Q: What does DFT-r2SCAN give for MnAg2S3 (#9)?
A: The heat of formation is -0.36 eV atom⁻¹.

Task: estimate the DFT-r2SCAN result for Al2W3V3 (#155).
Answer: calculated E_g 0.00 eV

Q: What does DFT-r2SCAN give for Ti3La2Na2O10 (#139)?
A: The electron effective mass for density of states calculations is 1.2 m_0, the effective density of states at the conduction band edge at 300 K is 3.3e+19 cm^-3, the splitting between the lowest and second-lowest conduction bands is 0.41 eV, the hole effective mass m_p* is 3.2 m_0, the hole DOS effective mass is 7.0 m_0 and the effective DOS N_v (T = 300 K) is 4.7e+20 cm^-3.

Task: estimate the DFT-r2SCAN result for ordered Sc3SiSe0.5S1.5 (#12).
Answer: real dielectric function ε_1(633 nm) 3.1 and ε_2 at 633 nm 12

Q: What does r²SCAN+U give for VTiO4 (#8)?
A: The electron effective mass m* is 1.70 m_0.

Task: estimate the DFT-r2SCAN result for InTl4Y5 (#123).
Answer: unscreened plasma frequency 3.79 eV, v_F,rms 4.87 ×10⁵ m/s, product of electrical resistivity ρ and carrier mean free path λ 21.4 ×10⁻¹⁶ Ω m², minimum plasma energy ħω_p 3.07 eV, max. plasma freq. 4.10 eV and ρλ product along the best axis 18.5 ×10⁻¹⁶ Ω m²

Task: estimate the DFT-r2SCAN result for Ga2Co5Sm2 (#166).
Answer: distance between the nearest cobalt and gallium atoms 2.45 Å, NN Co–Co separation 2.46 Å, distance between the nearest samarium and cobalt atoms 2.91 Å and distance between the nearest samarium and gallium atoms 3.02 Å

Q: What does DFT-r2SCAN give for Li2B24C (#118)?
A: The mean Bader charge on lithium atoms is 0.86 e, the mean Bader charge on boron atoms is 0.02 e and the mean Bader charge on carbon atoms is -2.26 e.

Q: What does DFT-r2SCAN give for PdFe4Ta (#216)?
A: The real dielectric function ε_1(633 nm) is -1.2 and the ε_2 at 633 nm is 26.

Task: estimate the r²SCAN+rVV10 result for C6H7NS (#7).
Answer: b-axis electron effective mass 0.87 m_0 and c-axis electron effective mass 1.3 m_0

Q: What does r²SCAN+U give for CrWF6 (R-3)?
A: The zz component of the F electric-field-gradient tensor in its principal axis system is 12.3 ×10²¹ V/m² and the EFG asymmetry (F) is 0.29.

Q: What does DFT-r2SCAN give for ZrBiBaNaO6 (#216)?
A: The distance between the nearest bismuth and oxygen atoms is 2.08 Å, the distance between the nearest zirconium and oxygen atoms is 2.08 Å, the distance between the nearest barium and oxygen atoms is 2.94 Å and the distance between the nearest sodium and oxygen atoms is 2.94 Å.